DFT results

| Compound | System | Theory | Remark | Product Ti-F bond length (new bond) [Å] |
|---|---|---|---|---|
| fluorinated anatase TiO$_2$(101) with 5.2 terminal and 5.2 bridging F per nm² | etch step *TiF + HF(g) → *TiF-F + H (on 1 O), where F is shared with Ti (HF splitting its H-F bond), at a site with one Ti that starts bonded to O at 1.86, O at 1.93, O at 1.93, O at 1.96, O at 2.00 and F at 1.98 Å, 1.16 nm² cell | r2SCAN+rVV10 | the product has a lower form | 2.03 |